| formula | space group | system | method | result |
|---|---|---|---|---|
| Ti5Ga3 | P6_3/mcm, No. 193 | (10-11) surface plane, terminated by Ti over Ga | r²SCAN | outer atoms move out from slab middle (Ti) -0.56 Å |
| Y3Cu2 | Cmmm | (001) surface, ending in half a plane of Y over YCu2 | r²SCAN | outer atoms move out from slab middle (Y) -0.21 Å |
| Te2SeO7 | Pmn2_1, No. 31 | (100) surface plane, terminated by O (out of TeO) over Te (out of TeO), O, SeO3, O, TeO, TeO and O | r2SCAN+rVV10 | outer atoms move out from slab middle (O) -0.01 Å |
| thenardite-type Ag2SO4 | - | (001) surface plane, terminated by 2 O over Ag2S | r²SCAN | outer atoms move out from slab middle (O) 0.02 Å |
| Hf5Si4 | P4_12_12, No. 92 | (110) surface plane, terminated by Hf5Si4 over 2 Si | r²SCAN | outer atoms move out from slab middle (Si) 0.12 Å |
| Rb2C2O4 | Pbam, No. 55 | (021) surface plane, terminated by O over Rb | r²SCAN | outer atoms move out from slab middle (O) -0.33 Å |
| inverse spinel NiAl2O4 | P4_122, No. 91 | (110) surface plane, terminated by a half layer of Al over Ni2Al2O6 | r2SCAN+U | outer atoms move out from slab middle (Al) -1.20 Å |
| BaPdSn | P2_1/c, No. 14 | (100) surface plane, terminated by Ba over Sn | r²SCAN | outer atoms move out from slab middle (Ba) 0.01 Å |
| CaSb2O4 | C2/m, No. 12 | (60-1) surface plane, terminated by a half layer of Sb over O, O, O, a half layer of Sb, Ca, a half layer of Sb, O, O, O, O, O, a half layer of Sb and Ca | r2SCAN+rVV10 | outer atoms move out from slab middle (Sb) 0.02 Å |
| W3Te2Se4 | P-6m2, No. 187 | (0001) surface plane, terminated by Se over W, Se and Te | r2SCAN+rVV10 | outer atoms move out from slab middle (Se) 0.00 Å |
| Cu2AuGaTe4 | I-42m, No. 121 | (102) surface plane, terminated by Cu2AuGaTe4 over Cu2AuGaTe4 | r2SCAN+rVV10 | outer atoms move out from slab middle (Ga) -0.58 Å; outer atoms move out from slab middle (Cu) -0.80 Å; outer atoms move out from slab middle (Au) -0.53 Å |
| Sm2SCl4 | C2/c | (100) surface, ending in Cl over Sm | r²SCAN | outer atoms move out from slab middle (Cl) 0.08 Å |